First-principles data

FeNiSb₂ [Pmma, orthorhombic] | r2SCAN | total magnetic moment per atom: 0.0 Bohr magnetons per atom
Pd2CrO5 [C2/m] | r2SCAN | formation energy: -1.1 eV per atom
Cu2ScF7 [I4/mmm] | r2SCAN | formation energy: -2.6 eV per atom
LaPd₂B₂C [I4/mmm, tetragonal] | r2SCAN | total magnetic moment per atom: 0.0 Bohr magnetons per atom